DFT results

crystal; symmetry; case; lab value; functional; result
triclinic NiIrO₃; P1̄; -; -; DFT-r2SCAN; "calculated density 9.61 g/cm3; energy relative to competing phases 119 meV atom⁻¹; energy of cohesion 4.98 eV atom⁻¹"
LiCN; P63mc; -; LiCN (orthorhombic, Pnma): density = 1.0755 g/cm³; DFT-r2SCAN; "calculated density 1.28 g/cm3; energy relative to competing phases 322 meV atom⁻¹; energy of cohesion 4.98 eV atom⁻¹"
geikielite (magnesium titanate); R3̄; -; density = 3.85 g/cm³; DFT-r2SCAN; "calculated density 3.90 g/cm3; energy of cohesion 6.22 eV atom⁻¹"
orthorhombic potassium thioantimonate; Cmc2₁; -; -; DFT-r2SCAN; "calculated density 2.59 g/cm3; energy relative to competing phases -42 meV atom⁻¹; energy of cohesion 3.19 eV atom⁻¹"
tetragonal NdThGeP; I4̄m2; -; -; r2SCAN+rVV10; "calculated density 7.48 g/cm3; DOS at the Fermi level 0.219 per eV per atom"
perovskite KUO₃; -; -; -; DFT-r2SCAN; "calculated density 6.77 g/cm3; energy relative to competing phases -71 meV atom⁻¹; energy of cohesion 6.17 eV atom⁻¹"
rhombohedral La₂Fe₅Ge₂; R3̄m; -; -; DFT-r2SCAN; "calculated density 7.53 g/cm3; energy relative to competing phases 342 meV atom⁻¹; energy of cohesion 4.40 eV atom⁻¹; DOS at the Fermi level 0.76 per eV per atom"
Tl2HgSiTe4; P4/nbm; -; Tl2HgSiTe4 (tetragonal, I-42m): density = 7.687 g/cm³ (X-ray density); r2SCAN+rVV10; "calculated density 7.55 g/cm3; energy relative to competing phases 26 meV atom⁻¹; energy of cohesion 2.77 eV atom⁻¹"
trigonal BaFe₂O₃S; P3̄1m; -; -; DFT-PBE; "calculated density 4.43 g/cm3; energy relative to competing phases 54 meV atom⁻¹; energy of cohesion 5.05 eV atom⁻¹"
layered perovskite Na₂La₂Ti₃O₁₀; -; -; -; DFT-r2SCAN; "calculated density 4.94 g/cm3; energy relative to competing phases 0 meV atom⁻¹; energy of cohesion 6.38 eV atom⁻¹"
monoclinic VRe₅B₃; P2; no spin; -; DFT-r2SCAN; "calculated density 16.58 g/cm3; energy of cohesion 7.14 eV atom⁻¹; DOS at the Fermi level 0.436 per eV per atom"
orthorhombic SrPd₂AuGa₂; Imma; -; -; DFT-r2SCAN; "calculated density 9.22 g/cm3; energy of cohesion 3.90 eV atom⁻¹; DOS at the Fermi level 0.30 per eV per atom"
NaTe; P63/mmc; -; -; DFT-r2SCAN; "calculated density 3.87 g/cm3; energy relative to competing phases 32 meV atom⁻¹; energy of cohesion 2.51 eV atom⁻¹; DOS at the Fermi level 0.46 per eV per atom"
tetragonal lead titanate; P4mm; -; density = 7.94 g/cm³ (tetragonal, calculated from crystal structure); r2SCAN+rVV10; "calculated density 7.96 g/cm3; energy relative to competing phases -40 meV atom⁻¹; energy of cohesion 5.91 eV atom⁻¹"
monoclinic V₂B₂O₅; P2₁; -; -; r2SCAN+U; calculated density 3.72 g/cm3
monoclinic Ta₄VC₅; C2/m; -; -; r2SCAN+rVV10; "calculated density 12.89 g/cm3; energy relative to competing phases 20 meV atom⁻¹; energy of cohesion 8.37 eV atom⁻¹; DOS at the Fermi level 0.31 per eV per atom"